{"formula": "YB2C2", "sg": "P4/mbm", "case": "temperature: 2400", "xc": "PET-MAD", "difference between the largest and the smallest expansion along the cell's axes, from 300 K to 2400 K, in dynamics under a universal potential [10⁻⁶/K]": 10.0}